ωB97M-V//r2SCAN+rVV10 predicts that the etch step (*Si)SiCl3 + HF(g) + H2O(g) → *SiH + H2O(g) + SiCl3F(g) (HF breaking the last Si-Si back bond, with H2O as the proton's relay) on Si(111) covered by 1 ML H (one per top Si atom) (1.15 nm^2 surface supercell) (remark: not checked against measurements) has a co-adsorption energy of both molecules before reaction (negative if bound) of -0.73 eV, a reaction energy (from the separated reactants to the separated products) of -0.96 eV, a reaction energy (from the separated reactants to the adsorbed products, before desorption) of -1.40 eV and a desorption energy of both gaseous products of 0.45 eV. ωB97M-V//r2SCAN+rVV10 with a CCSD(T) cluster correction predicts that the reaction O-H* + SiMe3(NMe2) + MeNH2 → O-SiMe3* + HNMe2 + MeNH2 (first ligand exchange) on α-cristobalite SiO2(101) surface with a single-silanol density of 4.9 nm⁻² (periodic surface cell, 1.63 nm²) (remark: not checked against measurements) has a co-adsorption energy of both molecules before reaction (negative if bound) of -1.72 eV, a reaction energy (from the separated reactants to the separated products) of -0.88 eV, a reaction energy (from the separated reactants to the adsorbed products, before desorption) of -1.51 eV and a desorption energy of both gaseous products of 0.63 eV. RPBE//r2SCAN+rVV10 gives the reaction N-InMe2* + NH3 + NH3 → N-InMe(NH2)* + CH4 + NH3 (co-reactant's ligand exchange; following N-H* + InMe3 → N-InMe2* + CH4; the grafted In is bonded to one N and two NH2 of the surface) on (0001) surface of β-Si3N4 covered by 6.0 NH2 and 6.0 NH per nm² (periodic surface cell, 1.50 nm²) (remark: not checked against measurements) a co-adsorption energy of both molecules before reaction (negative if bound) of -0.16 eV, a reaction energy (from the separated reactants to the separated products) of -0.54 eV, a reaction energy (from the separated reactants to the separated products, at the best site found) of -0.66 eV, a reaction energy (from the separated reactants to the adsorbed products, before desorption) of -0.61 eV and a desorption energy of both gaseous products of 0.07 eV. r2SCAN+rVV10 gives the etch step (*Ge)2GeF2 + HF(g) + H2O(g) → (*Ge)GeF3 + *GeH + H2O(g) (HF breaking the Ge-Ge back bond, with H2O as the proton's relay; once the site has reacted with 1 HF) on H/Ge(100)-(2×1) with H-Ge-Ge-H dimers (supercell cross-section 1.28 nm²) (remark: not checked against measurements) a co-adsorption energy of both molecules before reaction (negative if bound) of -1.03 eV, a reaction energy (from the separated reactants to the separated products) of -0.13 eV, a reaction energy (from the separated reactants to the adsorbed products, before desorption) of -0.50 eV and a desorption energy of the gaseous product of 0.37 eV.